{"formula": "zinc-blende GaP", "sg": "F-43m", "xc": "a thermal average over PBEsol's bands (fitted to HSE06's, with spin-orbit coupling)", "hole conductivity effective mass (HSE06 bands) [m_0]": 0.494}
{"formula": "zinc-blende BePo", "sg": "F-43m", "xc": "a thermal average over PBEsol's bands (fitted to HSE06's, with spin-orbit coupling)", "hole conductivity effective mass (HSE06 bands) [m_0]": 0.293}
{"formula": "ordered ZnSn₀.₅Si₀.₅P₂", "sg": "I4̄", "xc": "a thermal average over PBEsol's bands (fitted to HSE06's, with spin-orbit coupling)", "hole conductivity effective mass (HSE06 bands) [m_0]": 0.545}
{"formula": "Cs3TmS3", "sg": "C2/m", "xc": "a thermal average over PBEsol's bands (fitted to HSE06's)", "hole conductivity effective mass (HSE06 bands) [m_0]": 4.567}
{"formula": "AgAl₃As₂Se₂", "sg": "P4̄m2", "xc": "a thermal average over PBEsol's bands (fitted to HSE06's, with spin-orbit coupling)", "hole conductivity effective mass (HSE06 bands) [m_0]": 1.047}
{"formula": "ordered CdSe₀.₅S₀.₅", "sg": "I4̄2d", "case": "carriers: both", "xc": "a thermal average over PBEsol's bands (fitted to HSE06's, with spin-orbit coupling)", "hole conductivity effective mass (HSE06 bands) [m_0]": 0.871}
{"formula": "cubic AlP", "xc": "a thermal average over PBEsol's bands (fitted to HSE06's, with spin-orbit coupling)", "hole conductivity effective mass (HSE06 bands) [m_0]": 0.685}
{"formula": "NaAsS₂", "sg": "P2₁/c", "xc": "a thermal average over PBEsol's bands (fitted to HSE06's, with spin-orbit coupling)", "hole conductivity effective mass (HSE06 bands) [m_0]": 1.338}
{"formula": "WS₂", "sg": "P6₃/mmc", "xc": "a thermal average over PBEsol's bands (fitted to HSE06's)", "hole conductivity effective mass (HSE06 bands) [m_0]": 0.547}
{"formula": "ordered Cd₀.₅Zn₀.₅GeP₂", "sg": "I4̄", "xc": "a thermal average over PBEsol's bands (fitted to HSE06's, with spin-orbit coupling)", "hole conductivity effective mass (HSE06 bands) [m_0]": 0.482}
{"formula": "ordered AgIn₀.₅Al₀.₅O₂", "sg": "P3̄m1", "xc": "a thermal average over PBEsol's bands (fitted to HSE06's)", "hole conductivity effective mass (HSE06 bands) [m_0]": 1.816}
{"formula": "β-InSe", "sg": "P63/mmc", "xc": "a thermal average over PBEsol's bands (fitted to HSE06's, with spin-orbit coupling)", "hole conductivity effective mass (HSE06 bands) [m_0]": 0.382}